Calculated properties

pristine (001) facet of m-HfO2, C atom (bonded to O and 2 C, and to O of the surface) of intact adsorbed hexafluoroacetylacetone (enol), coverage 0.95 × 10¹⁴ cm⁻² by r2SCAN on r2SCAN+rVV10 geometries (remark: the surface is metastable, as it has a lower form; at best metastable, as a reacted form is lower; a bond of the surface opens) => atoms-in-molecules (AIM) charge on C in the ground state 1.15 e, Q_Bader of C (final state, incl. core-hole charge) -0.01 e, number of electrons gained by the adsorbate on core-hole formation from Bader analysis, which overestimates the charge transfer 0.75